DFT results

an Al dangling bond (backed by three N) with added F near the interface of Si3N4 on the polar faces of Al0.25Ga0.75N, 0.7 Å into the Al0.25Ga0.75N from interface 1, the metal face, (0001), of Al0.25Ga0.75N against Si3N4; HISS (remark: one site in one model; shallow levels aren't counted; a lower structure may be missing); charge state with the lowest formation energy at every Fermi level in the Al0.25Ga0.75N gap: 0.00 e